HSE06 hybrid DFT predicts that orthorhombic Ta3Ru in Cmcm has a mean atomic volume of 17 A^3/atom.
DFT (PBEsol) gives hexagonal Sc3Zr in P-6m2 (remark: doubtful) a phonon contribution to the basal-plane electrical resistivity at 300 K of 125.3 μΩ-cm, a phonon-limited resistivity along the c axis at 300 K of 54.98 μΩ-cm, an electron-phonon interaction constant lambda of 0.924 and an electronic mean free path ℓ at 300 K of 1.335 nm.
DFT (PBEsol) predicts that rhombohedral HgZn4S3Se2 in R3m has an elastic constant C33 of 131.5 GPa, an elastic constant C44 of 22.55 GPa, a VRH Poisson's ratio of 0.324, a vL (polycrystal) of 4.321 km/s, a transverse acoustic velocity vT in polycrystalline form of 2.204 km/s and an elastic Debye temperature θD of 264.3 K.
rVV10 gives trigonal Zr3S4Te2 in P-3m1 an elastic constant C33 of 41.57 GPa, an elastic constant C44 of 9.52 GPa and a VRH Poisson's ratio of 0.257.
DFT (PBEsol) gives ZnTiO3 in Cmc21 (remark: doubtful) an average electron effective mass of 2.08 m0.
PET-MAD-S 1.6 (machine-learned potential) predicts that trigonal Sc2S in P-3m1 (remark: without LO-TO splitting) has a highest phonon wavenumber at q = 0 (without LO–TO splitting) of 314 cm⁻¹.
DFT (PBEsol) gives monoclinic BeCu2SnSe2S2 in C2 a mean atomic volume of 19 A^3/atom.
HISS gives ReCoGe in P63/mmc a density of states N(E) averaged over approximately EF ± 0.2 eV of 0.875 states/eV per atom.
r2SCAN meta-GGA predicts that orthorhombic HgSnSe in Cmme (remark: doubtful: it includes the strain energy of another functional's geometry) has an E_f of -0.3 eV per atom.
optB86b-vdW gives orthorhombic Pb2HfTiO6 in Imm2 (remark: doubtful: it includes the strain energy of another functional's geometry) an E_f of -2.6 eV per atom.
MACE-MPA-0 (machine-learned potential) predicts that tetragonal AlGaTe5 in I-4 has an E_f of -0.3 eV per atom.
DFT (PBEsol) gives Sn6Si3Ge in R3m (+0.5% uniaxial strain along [11-20]) a mean atomic volume of 29 A^3/atom.
PET-OMat-S (machine-learned potential) predicts that monoclinic ordered HfTe0.25Se0.75 in C2 has a B0 of 125 GPa.
r2SCAN meta-GGA predicts that cubic AgSnSb in F-43m has a lowest q = 0 optical phonon frequency ν_opt (minus sign if imaginary) of 42.54 cm⁻¹.
GFN1-xTB (tight binding) gives trigonal SbAl3P4 in P3m1 a lowest q = 0 optical phonon frequency ν_opt (minus sign if imaginary) of -53.19 cm⁻¹.
DFT (PBEsol) predicts that rhombohedral Ca2Rh3As in R-3m has an E_f of -0.7 eV per atom.
HSE06 hybrid DFT gives In3P2As in P-3m1 (+1% uniaxial strain along [0001], other dimensions held) a computed bandgap of 0.0 eV.
r2SCAN meta-GGA gives monoclinic Li2ThGeSe3S in Pm (remark: doubtful: the cell and its end members may not have kept one structure) an enthalpy of mixing ΔH_mix from the P2/m end members Li2ThGeSe4 and Li2ThGeS4 of -9.348 meV atom⁻¹.
DFT-LDA predicts that orthorhombic ordered Hf0.75Zr0.25C in Pmmm has a computed bandgap of 0.0 eV.
DFT-LDA predicts that rhombohedral In2Al5P3As4 in R3m has a mean atomic volume of 23 A^3/atom.
r2SCAN meta-GGA gives monoclinic FeIr3Rh in Cm (remark: not the ground state) a mean atomic volume of 14 A^3/atom.
PET-MAD-S 1.6 (machine-learned potential) gives tetragonal WRuAl in I4mm a B0 of 199 GPa.
MS0 gives MnNiPtAl in F-43m a mean atomic volume of 13 A^3/atom.
DFT (PBEsol) gives Pd2InGa in P4/mmm an E_f of -0.6 eV per atom.